Formula, Space group, Case, Functional, Result, measured
SnTiGe₂Te₂, P4mm, -1.2% uniaxial strain along [001], hybrid DFT (HSE06), lowest zone-centre optic mode frequency (negative when imaginary) 35.13 cm^-1, -
Cd₆SeS₃Te₂, C2, -, r2SCAN+D4, atomic volume 28.6 Å³/atom, -
Cd6S2Te3Se, Cm, -, PET-MAD-S 1.6 (machine-learned potential), compression modulus 45 GPa, -
MgZn3S2Se2, Pm, -, DFT (r2SCAN), heat of formation -1.04 eV per atom, -
Cd₄STe₃, Pmn2₁, -, Stillinger-Weber (force field), Debye temperature from elastic constants 213.2 K, -
lithium bismuthide, Immm, -, DFT (PBEsol), unit cell dimension a 4.701 Å; unit-cell parameter b 4.703 Å; c-axis length 6.636 Å; D_calc 5.202 g/cc; mean nearest-neighbour (NN) spacing 2.877 Å; average distance from Bi to its 8 nearest neighbors 2.877 Å, Li3Bi (Fm-3m): density = 5.06 g/cm³
Sc-Cu-Zn compound Sc₃Cu₂Zn, P4/mmm, -, DFT-LDA, electronic density of states near the Fermi level (within about 0.2 eV) 0.786 states/eV per atom, -
La-Y-Cu compound LaY₄Cu, P4/mmm, -, hybrid DFT (HSE06), compression modulus 41 GPa, -
Zr-Ir-Cu-In compound ZrIrCuIn, F4̄3m, -, HSE03, compression modulus 163 GPa, -
Ba-Pt-Au compound Ba₂PtAu, Amm2, at 1.5 GPa, DFT (r2SCAN), atomic volume 30.5 Å³/atom, -
SnSi2, Imma, -1.5% biaxial strain in the (001) plane, GFN1-xTB (tight binding), atomic volume 24.4 Å³/atom, -
beryllium zinc sulfide BeZnS₂, R3m, -0.8% biaxial strain in the (0001) plane, MACE-MPA-0 (machine-learned potential), ΔE vs. the undeformed cell 1.142 meV/atom; mean biaxial stress (tension positive) -1.337 GPa, -
copper aluminum tin selenide CuAlSnSe₄, I4̄, +1% biaxial strain in the (001) plane, HLE17, theoretical band gap 1.23 eV, unstrained CuAlSnSe4 (tetragonal): band gap = 1.9 eV
Sr₂Ca₄Te₅Se, C2/m, -, DFT (PBEsol), mean high-frequency relative permittivity 6.540; long-wavelength index of refraction (isotropic average) 2.557, -
palladium boride Pd₃B₂, R3̄c, -, PET-OMAD-S (machine-learned potential), heat of formation -0.20 eV per atom, -
beryllium cadmium zinc telluride BeCdZn₂Te₄, Cm, -, DFT (r2SCAN), static ε_r 10.3, -